formula, system, method, remark, binding energy (positive if bound) relative to a free H atom and a free OH radical (charge 0 before and after) [eV], binding energy (positive if bound) relative to a free H atom and a free OH radical (Fermi level at the VBM of Si0.5Ge0.5) [eV], binding energy (positive if bound) relative to a free H atom and a free OH radical (Fermi level at mid-gap of Si0.5Ge0.5) [eV], binding energy (positive if bound) relative to a free H atom and a free OH radical (Fermi level at the CBM of Si0.5Ge0.5) [eV]
O vacancy with added H and OH near the interface of SiO2 on Si0.5Ge0.5(001) strained to Si, 0.3 Å from interface 1 on the Si0.5Ge0.5 side, hybrid DFT (HSE06), one site in one model; a lower structure may be missing; not checked against measurements, 6.44, 6.44, 6.44, 6.44